| formula | symmetry | theory | result |
|---|---|---|---|
| Ho₅Ni₂Sb (holmium nickel antimonide) | I4/mcm | r2SCAN meta-GGA | holmium 5d occupation number per atom 2.2; E_F-referenced center of mass of the occupied Ho 5d partial DOS -1.83 eV; nickel 3d occupation number per atom 8.8; E_F-referenced center of mass of the occupied Ni 3d partial DOS -1.99 eV; antimony 5s occupation number per atom 1.5; E_F-referenced center of mass of the occupied Sb 5s partial DOS -9.97 eV |
| Ti-Ni-Pd compound Ti₄Ni₃Pd | R3̄m | r2SCAN meta-GGA | titanium 3d density of states at the Fermi energy per eV per titanium atom 1.30; nickel 3d density of states at the Fermi energy per eV per nickel atom 0.65; palladium 4d density of states at the Fermi energy per eV per palladium atom 0.30 |